Na2NiSnTe4 (I-4)
functional: HSE
mean electron mass: 0.43 electron masses

ordered In0.5Ga0.25Al0.25N (R3m)
functional: PBEsol+D3
computed smallest direct gap: 0.570 eV

γ′-TiCo3, +0.75% (001) biaxial strain
functional: LDA (VWN)
density of states within about 0.2 eV of the Fermi level: 1.531 states/eV per atom
mean Fermi velocity: 2.208 10⁵ m/s
largest spin moment on one atom: 0.000 μB

KInS2 (I-4m2)
functional: r²SCAN
hole mass (harmonic mean over directions): 1.216 m_e

WIr2Ni (I4/mmm)
functional: vdW-DF2
volume: 15.1 Å³ per atom

TiMoSi4C6 (Pmm2)
functional: r²SCAN
volume: 11.2 Å³ per atom

RbIrS2 (R3m)
functional: r²SCAN
hole mass (harmonic mean over directions): 0.969 m_e

AlGa3GeSb2Te (Cm)
functional: HSE
energy of formation: -0.25 eV per atom

ScZnGa5 (P4/mmm)
functional: HSE
bulk modulus: 67 GPa

Ca6SnPbNF (F-43m)
functional: B3PW91
volume: 23.9 Å³ per atom

Hf3Co2In3 (P-62m)
functional: MACE-MPA-0 (machine-learned potential)
bulk modulus: 122 GPa

ordered Cs0.5K0.5SbO2 (C2)
functional: GGA-PBEsol
volume: 22.2 Å³ per atom

FeCuC5N6O (I4mm), +2.4% (001) biaxial strain
functional: SevenNet-l3i5+D3(BJ) (machine-learned potential)
remark: doubtful: it relaxed to a cell whose proportions differ from the given one's by over 8%
energy relative to the unstrained cell: -4.388 meV/atom
mean in-plane stress, positive in tension: 0.464 GPa

In2TaNbO8 (P2)
functional: N12
remark: doubtful
hole mass (harmonic mean over directions): 2.148 m_e

Na2AcYTeS3 (Pm)
functional: GGA-PBEsol
volume: 26.3 Å³ per atom

La3YO8 (Cm)
functional: HSE
volume: 14.7 Å³ per atom